DFT results

P4/nmm HfSiS(001) on Pnma ThS2(001); r²SCAN+rVV10 with HSE06 band edges (remark: this method failed a lab check: a barrier's change between two metals on one substrate); electron injection barrier 0.90 eV; hole injection barrier 0.75 eV
PdBi2 on Ge(001); r²SCAN with HSE06 band edges (remark: this method failed its lab check); electron injection barrier 0.62 eV; hole injection barrier 0.04 eV
CoSi<sub>2</sub>(111) [Fm-3m]/MgSe(100) [Fm-3m] stack; r²SCAN+rVV10 with HSE06 band edges (remark: this method failed a lab check: a barrier's change between two metals on one substrate); electron injection barrier 0.97 eV; hole injection barrier 1.57 eV
Ti<sub>2</sub>AlC(0001) [P6<sub>3</sub>/mmc]/ZnSnP<sub>2</sub>(110) [I-42d] stack; r²SCAN+rVV10 with HSE06 band edges (remark: this method failed a lab check: a barrier's change between two metals on one substrate); electron injection barrier 0.72 eV; hole injection barrier 1.00 eV
Al<sub>0.6</sub>Si<sub>0.4</sub>O<sub>1.7</sub>/InAs interface; r²SCAN with hybrid band edges (remark: a learned potential made the glass; this method failed its lab check); ΔE<sub>c</sub> (Al<sub>0.6</sub>Si<sub>0.4</sub>O<sub>1.7</sub> relative to InAs) 4.294 eV; ΔE<sub>v</sub> (hole barrier) 3.61 eV
diamond(001) covered by ScIn<sub>3</sub>; r²SCAN with HSE06 band edges (remark: this method failed its lab check); electron injection barrier 4.07 eV; hole injection barrier 1.22 eV
3C-SiC(110) covered by ScCu; r²SCAN with HSE06 band edges (remark: this method failed its lab check); electron injection barrier 0.54 eV; hole injection barrier 1.68 eV
NiGe(010)/Ge(001) interface with interstitial Cl, impurity sheet density 1.55×10¹⁴ cm⁻²; r2SCAN (remark: another sort of site lies lower; a nearly equal site gives another shift; the Fermi level reaches a band edge; a lone dopant may differ; an idealized interface; this method failed its lab check); n-type SBH 0.37 eV; hole barrier height -0.01 eV
β-Ga<sub>2</sub>O<sub>3</sub>(100) covered by LaPd<sub>5</sub>; r²SCAN with HSE06 band edges (remark: this method failed its lab check); electron injection barrier 0.40 eV; hole injection barrier 3.79 eV
HoHg(110) [Pm-3m]/CdCN<sub>2</sub>(01-12) [R-3m] stack; r²SCAN+rVV10 with HSE06 band edges (remark: this method failed a lab check: a barrier's change between two metals on one substrate; 4f levels left out); electron injection barrier 1.31 eV; hole injection barrier 2.29 eV
Si(110) covered by CoSi<sub>2</sub>, with Te segregated at the interface; r²SCAN with HSE06 band edges (remark: this method failed its lab check); electron injection barrier 0.18 eV; hole injection barrier 0.94 eV
ThSe(100) [Fm-3m]/Mg<sub>2</sub>PN<sub>3</sub>(100) [Cmc2<sub>1</sub>] stack; r²SCAN+rVV10 with HSE06 band edges (remark: this method failed a lab check: a barrier's change between two metals on one substrate); electron injection barrier 2.32 eV; hole injection barrier 2.83 eV